Calculations on the reaction N-H* + MoO2Cl2 → N-MoO2Cl* + HCl at a full inhibitor layer of HCOOH (bound by HCOOH + NH2* → CHO2* + NH3; 4.3 per nm²), less one molecule per cell, on amorphous Si3N4 with 4.3 NH2 and 4.3 NH per 100 Å² of surface (slab cell with a surface area of 1.16 nm²) with r²SCAN+rVV10 (remark: not checked against measurements; its edge-sharing tetrahedra may be unusually reactive; one patch of a glass that a learned potential made; the slab has a lower form) yield an energy of the transition state with respect to the separated reactants of 0.10 eV, a barrier height measured from the adsorbed state of 1.25 eV, a ΔEr for forming the adsorbed products from the non-interacting reactants of -0.58 eV and a reaction energy from the separated reactants to the separated products of -0.13 eV.
Calculations on gaseous PtMe2(cod) (name: (1,5-cyclooctadiene)dimethylplatinum) with B2GP-PLYP-D3(BJ)//ωB97X-D3(BJ) (remark: not checked against measurements; more diffuse functions might bind the anion more; the ion is at best metastable) yield a VDE (anion) of 0.12 eV.